{"compound": "Zn2SiO4 in the amorphous state", "system": "reaction Zn-O + HF → Zn-F + H-O of one molecule with one Zn-O bond, one typical site with d(Zn–O) = 2.05 Å, CN(attacked Zn) = 4 O, CN(leaving O) = 1 Si + 2 Zn, angles at O = 104° and 116° to this bond", "method": "transition-state theory on r2SCAN+rVV10", "remark": "not checked against measurements; a learned potential made the glass; other bonds change too; the search is unsure in glasses with a metal; rough, as the saddle's unstable mode wasn't resolved; no tunnelling or back reaction", "log₁₀ of the elementary-step rate constant in s⁻¹ once the molecule has reached the bond, at 400 °C": 4.3, "base-10 logarithm of the per-bond reaction rate in s⁻¹ under equilibrium with the gas phase (p = 1 bar, T = 400 °C)": -1.0, "log₁₀ of the elementary-step rate constant in s⁻¹ once the molecule has reached the bond, at 900 °C": 7.9, "base-10 logarithm of the per-bond reaction rate in s⁻¹ under equilibrium with the gas phase (p = 1 bar, T = 900 °C)": 1.7}
{"compound": "monoclinic gallia", "system": "defect pair of a substitutional Zn impurity at the Ga site and a substitutional Ti impurity at the Ga site (Zn_Ga–Ti_Ga), charge +1, spin 1/2, on the Ga site with 4 O at a mean 1.84 Å and the Ga site with 6 O at a mean 2.00 Å, about C1 symmetry, nucleus: Ga with 6 O at 1.93 to 2.07 Å, 2.04 Å from the atom with the most spin", "method": "PBEsol on HSE06 geometries", "remark": "the isotropic part lacks core polarization", "isotropic hyperfine parameter a(⁶⁹Ga) [MHz]": -42.3, "anisotropic part (A∥ − a_iso)/2 of the ⁶⁹Ga hyperfine interaction [MHz]": -0.18}
{"compound": "amorphous Ga-Zn oxide (Ga:Zn = 1:2)", "system": "O atom (bonded to 2 Ga and 2 Zn; 2.92 Å from the defect) at interstitial H (charge -1; as a hydroxyl; nearest metals Ga at 2.4 Å, Ga at 2.6 Å, Zn at 2.6 Å, Zn at 2.8 Å and Zn at 3.0 Å)", "method": "DFT-r2SCAN", "remark": "not checked against measurements; a learned potential made the glass; metals trap two of the electrons, and in HSE06 such forms are almost never as stable as charge +1; without the cell's charged background, about 0.2 eV higher per unit of positive charge; with the core hole its sign may differ", "initial-state O 1s core-level binding energy shift relative to the O average in the defect-free film [eV]": 0.12, "defect-induced initial-state shift in the O 1s binding energy of the same atom [eV]": 0.21}
{"compound": "rhombohedral lanthanum aluminum oxide", "system": "vacant Al site (Va_Al), total spin moment of 1 μB in the 0 charge state and 0 μB in the -1 charge state", "method": "DD-r2SCAN", "remark": "the same atoms are lower as another defect; one charge is never the lowest (negative U)", "total mass-weighted distortion ΔQ (0/-1) [amu^½ Å]": 4.40, "maximum atomic displacement between charge states 0 and -1 [Å]": 0.52}
{"compound": "hydroxylated (101) face of α-cristobalite SiO2 with 4.9 OH nm⁻² present as single silanols", "system": "band of the rock of CH3 bonded to N (mixed with the antisymmetric N-C stretch of CH3 bonded to N; torsion of OH bonded to Si; the 2nd highest in wavenumber of 3 such; 8 modes per cell) at the reacting site after the step Zr-O-H* + Hf(NMe2)4 → Zr-O-Hf(NMe2)3* + HNMe2 (earlier: ZrCl4 binds at O-H and loses Cl as HCl, then H2O replaces the grafted group's Cl with OH, releasing HCl (three times)), lateral cell size 1.6 nm²", "method": "r2SCAN+rVV10", "remark": "the product may have lower forms", "proportion of the band due to the named motion [%]": 76}
{"compound": "InAlP2 in the P-4m2 structure with 6.25% substitution of Al by Be (6.8×10²⁰ cm⁻³)", "system": "ordered alloy phase, periodic dopants in the neutral charge state, undoped r2SCAN lattice vectors, spin-orbit effects omitted", "method": "DFT-r2SCAN", "remark": "not checked against measurements", "rigid-band Fermi energy measured downward from the valence band edge of the dopant-free host at matched hole density [eV]": 0.213, "density of states at E_F with the host bands unperturbed and E_F shifted to give the same hole concentration [per eV per cm³]": 6.8e+21}
{"compound": "Cl dopant at the O site of amorphous In-Zn-O with cation ratio In:Zn = 1:1", "method": "HISS", "remark": "a learned potential made the glass; not checked against measurements; a lower hop is often missed; one hop doesn't show how mobile it is", "std. dev. over sites of the minimum single-hop Cl migration energy, charge state +1 [eV]": 0.64}
{"compound": "reaction Rh(acac)3(g) + 69/4 O2(g) → Rh(s) + 15 CO2(g) + 21/2 H2O(g)", "system": "acac: acetylacetonate", "method": "ωB97M(2) with measured sublimation enthalpies", "remark": "the same calculation in ωB97M-V missed its lab check", "enthalpy of reaction at 298 K [eV]": -74.68}
{"compound": "B3-type GaN with cation-site occupancies of 12.5% Zn and 12.5% Sn", "system": "stress-free, Ga36Zn6Sn6N48 SQS supercell, one configuration", "method": "HSE06 on r2SCAN+rVV10 geometries", "remark": "this method missed its lab check", "calculated band gap E_g (counting any defect levels) [eV]": 1.95}
{"compound": "a-InGaZnO4 obtained at a quenching rate of 270 K ps⁻¹", "system": "In atom (bonded to 6 O; 3.53 Å from the defect) (the lower in shift of 2 such) at an O vacancy with one H 2.7 Å away (charge -1; as H on metal; the missing O was bonded to 1 In, 1 Ga and 1 Zn; the metals nearest to the vacant site are In at 1.3 Å, Ga at 1.6 Å, Zn at 2.7 Å, In at 3.1 Å and Ga at 3.4 Å)", "method": "DFT-r2SCAN", "remark": "not checked against measurements; a learned potential made the glass; metals trap two of the electrons, and in HSE06 such forms are almost never as stable as charge +1; without the cell's charged background, about 0.2 eV higher per unit of positive charge; with the core hole its sign may differ", "initial-state In 1s core-level binding energy shift relative to the In average in the defect-free film [eV]": 0.27, "defect-induced initial-state shift in the In 1s binding energy of the same atom [eV]": -0.35}
{"compound": "CoSi2(111) with Si–Co–Si trilayer termination and 16.4 Br atoms nm⁻² adsorbed on the initially clean surface", "system": "reaction 1/2 Br2(g) → Br(surface), lateral cell area of 1.10 nm²", "method": "rev-vdW-DF2//r2SCAN+rVV10", "remark": "not checked against measurements; a rebuilt layer, which a real surface needn't reach; r2SCAN+rVV10's magnetism here may be an artefact", "mean reaction energy between zero coverage and this coverage [eV]": -1.09, "mean reaction energy between 12.8 nm⁻² and this coverage [eV]": -0.28}
{"compound": "OH-terminated m-HfO2(-111) (terminal OH: 2.3 nm⁻², bridging OH: 2.3 nm⁻²)", "system": "C atom (bonded to 3 H and N; one of 3 alike) of intact adsorbed Hf(NEtMe)4, surface coverage 0.76 nm⁻²", "method": "PBEsol ΔSCF on r2SCAN+rVV10 geometries", "remark": "not checked against measurements", "core-level C 1s binding-energy shift relative to C bonded to 3 H and N in gaseous Hf(NEtMe)4, a mean over 4 such atoms [eV]": -0.54}
{"compound": "transition state 2 for Si-N bond breaking by H2O in the silicon nitride model cluster Si(NH2)2(OH)-NHSiH3 in water", "system": "no further explicit waters, etchant at 1 mol/L, associative path; at this point: Si-N breaks and H transfer", "method": "B3LYP-D4/C-PCM", "length of the Si–N bond to the leaving group [Å]": 2.031, "abs(ν_imag) [1/cm]": 1484}
{"compound": "4H-SiC", "space_group": "P63mc", "system": "As on Si's site next to Ti on Si's site, 4H polytype, charge 0, spin 1/2, on the hexagonal site of Si and the quasi-cubic site of Si, about Cs symmetry, nucleus: Si with 4 C at 1.84 to 1.91 Å, 3.0 Å from the atom with the most spin", "method": "PBEsol on HSE06 geometries", "∫(ρ↑ − ρ↓) dV over the atom's Voronoi cell [electrons]": 0.012}
{"compound": "reaction Si3H8* → SiH3SiH2* + SiH3* on Si-terminated C54-TiSi2(111) precovered with 10.3 CH3 per nm²", "system": "simulation cell of 1.36 nm² in the surface plane", "method": "harmonic transition-state theory on RPBE//rev-vdW-DF2", "remark": "the layer has a lower arrangement that the search missed; the surface itself rearranges; may include a further rebuilding of the surface; only an estimate, as no saddle converged", "log₁₀ of the reaction probability per gas-surface collision at 300 °C, without blocking by the layer": -34.6}
{"compound": "gold dialuminide", "space_group": "Fm-3m, cubic", "system": "bound Ar–vacancy pair, with the vacancy on the Au site,, nearest neighbors of Ar: 8 Al", "method": "DFT-r2SCAN", "remark": "rough, from a coarse k-mesh", "Ω_rel [Å^3]": 19.2}